First-principles data

Calculations on CaAgAuSn (space group F-43m) with r2SCAN meta-GGA yield a reflectance (450 nm) of 57 %, a reflectance (550 nm) of 77 %, a reflectance (633 nm) of 80 % and a reflectance (650 nm) of 80 %.
Calculations on Ag3La2Ba (space group P4/mmm) with r2SCAN meta-GGA yield a reflectance (450 nm) of 41 %, a reflectance (550 nm) of 49 %, a reflectance (633 nm) of 46 % and a reflectance (650 nm) of 45 %.
With r2SCAN meta-GGA, we obtain for Ga8Cu3Ni2 (space group Cmmm) a reflectance (450 nm) of 65 %, a reflectance (550 nm) of 59 %, a reflectance (633 nm) of 53 % and a reflectance (650 nm) of 52 %.
With r2SCAN meta-GGA, we obtain for CoFeP2 (space group P2_1/m) a reflectance (450 nm) of 41 %, a reflectance (550 nm) of 47 %, a reflectance (633 nm) of 49 % and a reflectance (650 nm) of 49 %.
Calculations on NbRu2Ir (space group P4/mmm) with r2SCAN meta-GGA yield a reflectance (450 nm) of 68 %, a reflectance (550 nm) of 60 %, a reflectance (633 nm) of 58 % and a reflectance (650 nm) of 59 %.
With r2SCAN meta-GGA, we obtain for YPdAl11 (space group C2/m) a reflectance (450 nm) of 76 %, a reflectance (550 nm) of 76 %, a reflectance (633 nm) of 78 % and a reflectance (650 nm) of 78 %.
With r2SCAN meta-GGA, we obtain for IrRuCr4 (space group F-43m) a reflectance (450 nm) of 66 %, a reflectance (550 nm) of 66 %, a reflectance (633 nm) of 67 % and a reflectance (650 nm) of 67 %.
With r2SCAN meta-GGA, we obtain for Au3Sc2La (space group P4/mmm) a reflectance (450 nm) of 39 %, a reflectance (550 nm) of 52 %, a reflectance (633 nm) of 49 % and a reflectance (650 nm) of 52 %.
With r2SCAN meta-GGA, we obtain for Rh3RuHf4 (space group I4/mmm) a reflectance (450 nm) of 38 %, a reflectance (550 nm) of 38 %, a reflectance (633 nm) of 49 % and a reflectance (650 nm) of 50 %.
Calculations on GaRh2Mg2Sc5 (space group P4/mbm) with r2SCAN meta-GGA yield a reflectance (450 nm) of 46 %, a reflectance (550 nm) of 50 %, a reflectance (633 nm) of 53 % and a reflectance (650 nm) of 54 %.
With r2SCAN meta-GGA, we obtain for Al2CaSr2Ge2 (space group Immm) a reflectance (450 nm) of 46 %, a reflectance (550 nm) of 46 %, a reflectance (633 nm) of 44 % and a reflectance (650 nm) of 43 %.
Calculations on ZnMn4Mo (space group F-43m) with r2SCAN meta-GGA yield a reflectance (450 nm) of 59 %, a reflectance (550 nm) of 64 %, a reflectance (633 nm) of 65 % and a reflectance (650 nm) of 64 %.
Calculations on Y3SbSe2 (space group P-3m1) with r2SCAN+rVV10 yield a reflectance (450 nm) of 25 %, a reflectance (550 nm) of 25 %, a reflectance (633 nm) of 25 % and a reflectance (650 nm) of 25 %.
Calculations on AlCd3Pt4 (space group P4/mmm) with r2SCAN meta-GGA yield a reflectance (450 nm) of 50 %, a reflectance (550 nm) of 55 %, a reflectance (633 nm) of 60 % and a reflectance (650 nm) of 61 %.
With r2SCAN meta-GGA, we obtain for Ag4ZnGa4 (space group I4/mmm) a reflectance (450 nm) of 79 %, a reflectance (550 nm) of 81 %, a reflectance (633 nm) of 82 % and a reflectance (650 nm) of 82 %.
With r2SCAN meta-GGA, we obtain for AgHf2N (space group Cmcm) a reflectance (450 nm) of 50 %, a reflectance (550 nm) of 55 %, a reflectance (633 nm) of 58 % and a reflectance (650 nm) of 57 %.
With r2SCAN meta-GGA, we obtain for Hf4Zn3In (space group Pmmm) a reflectance (450 nm) of 48 %, a reflectance (550 nm) of 49 %, a reflectance (633 nm) of 51 % and a reflectance (650 nm) of 52 %.
Calculations on Pd2InGa (space group P4/mmm) with r2SCAN meta-GGA yield a reflectance (450 nm) of 46 %, a reflectance (550 nm) of 52 %, a reflectance (633 nm) of 53 % and a reflectance (650 nm) of 55 %.
Calculations on Ga6PdY (space group P4/mmm) with r2SCAN meta-GGA yield a reflectance (450 nm) of 62 %, a reflectance (550 nm) of 61 %, a reflectance (633 nm) of 60 % and a reflectance (650 nm) of 60 %.
With r2SCAN meta-GGA, we obtain for Hg2Ba (space group P6/mmm) a reflectance (450 nm) of 36 %, a reflectance (550 nm) of 48 %, a reflectance (633 nm) of 60 % and a reflectance (650 nm) of 62 %.
With r2SCAN meta-GGA, we obtain for Ba2SiN2 (space group Cmce) a reflectance (450 nm) of 19 %, a reflectance (550 nm) of 22 %, a reflectance (633 nm) of 19 % and a reflectance (650 nm) of 19 %.
Calculations on IrLa2Si2 (space group C2/m) with r2SCAN meta-GGA yield a reflectance (450 nm) of 43 %, a reflectance (550 nm) of 45 %, a reflectance (633 nm) of 48 % and a reflectance (650 nm) of 49 %.
Calculations on Pt3NiCa2Ge4 (space group P-4m2) with r2SCAN meta-GGA yield a reflectance (450 nm) of 50 %, a reflectance (550 nm) of 59 %, a reflectance (633 nm) of 66 % and a reflectance (650 nm) of 66 %.
Calculations on TaSb3S8 (space group R-3m) with r2SCAN+rVV10 yield a reflectance (450 nm) of 28 %, a reflectance (550 nm) of 23 %, a reflectance (633 nm) of 26 % and a reflectance (650 nm) of 26 %.